{"formula": "Pb4SnTe5", "sg": "Immm", "xc": "SevenNet-l3i5 (machine-learned potential)", "volume [Å³ per atom]": 34.9}
{"formula": "PdZnIn4", "sg": "P4/mmm", "case": "Al incorporated on the In sublattice (AlIn), 1 out of 16", "xc": "r²SCAN+SOC", "remark": "doubtful: it includes the strain energy of another functional's geometry", "substitution energy [eV]": 0.12}